formula & case & functional & remark & result \\
\hline
amorphous Si$_{3}$N$_{4}$, surface groups: 4.3 NH$_{2}$/nm² + 4.3 NH/nm² & reaction RuO4 → RuO4* (in which the surface's Si-N bond parts) at a full inhibitor layer of benzenethiol (bound by PhSH + NH2* → C6H5S* + NH3; 3.4 per nm²), 1.16 nm² supercell, gas pressure 10 Pa & transition-state theory on HSE06-D3(BJ)//r2SCAN+rVV10 & not checked against measurements; from a constrained structure, not a true saddle; its edge-sharing tetrahedra may be unusually reactive; one patch of a glass that a learned potential made; the slab has a lower form; with estimated vibrations & common logarithm of the forward reaction rate coefficient (per second, from the adsorbed state) at 250 °C -10.9 \\
clean W(110) & reaction Ru(tmm)(CO)3 → Ru(tmm)(CO)3* (between the inhibitors; Ru(tmm)(CO)3 = tricarbonyl(trimethylenemethane)ruthenium) at a full inhibitor layer of (dimethylamino)trimethylsilane (bound by SiMe3(NMe2) → SiC5H14N* + ½ H2; 2.0 per nm²), 1.48 nm² supercell, gas pressure 10 Pa & transition-state theory on rev-vdW-DF2//r2SCAN+rVV10 & not checked against measurements; from a constrained structure, not a true saddle; the top may be a constrained point on the way into the layer; with estimated vibrations & common logarithm of the forward reaction rate coefficient (per second, from the adsorbed state) at 250 °C -3.8 \\
clean Ru(0001) & reaction RuCpEt(CO)2 → C9H9O2Ru* + H* (by C-H scission; RuCpEt(CO)2 = dicarbonyl(cyclopentadienyl)(ethyl)ruthenium) at a full inhibitor layer of (dimethylamino)trimethylsilane (bound by SiMe3(NMe2) → SiC5H14N* + ½ H2; 1.9 per nm²), 1.57 nm² supercell, gas pressure 10 Pa & transition-state theory on optB88-vdW//r2SCAN+rVV10 & not checked against measurements; an unconfirmed saddle; the inhibitors move aside, over an unknown barrier; with estimated vibrations & common logarithm of the forward reaction rate coefficient (per second, from the adsorbed state) at 250 °C 3.3 \\
amorphous Al2O3 with 7.2 OH per nm² & reaction [CHO2]* + MoCl5 → Cl* + [CHO2]MoCl4* at a full inhibitor layer of HCOOH (bound by HCOOH + OH* → CHO2* + H2O; 4.5 per nm²), less one molecule per cell,, 1.11 nm² cell, gas at 10 Pa & transition-state theory on HSE06-D3(BJ)//r2SCAN+rVV10 & not checked against measurements; one patch of a glass that a learned potential made; the slab has a lower form; with estimated vibrations & common logarithm of the forward reaction rate coefficient (per second, from the adsorbed state) at 400 °C 1.1 \\